First-principles data

Within r2SCAN+rVV10, an I atom (in I2Sb; bonded to Sb; one of 2 alike) of the adsorbed product of the step O-H* + SbI3 → O-SbI2* + HI on (101) surface of α-cristobalite SiO2 with a single-silanol density of 4.9 nm⁻² (surface concentration Γ = 0.61 nm⁻²) (remark: the product may have lower forms) is found to have an internuclear distance of the iodine-antimony bond of 2.74 Å and a Δz above the uppermost heavy atom of the adsorbate-free surface of 2.2 Å.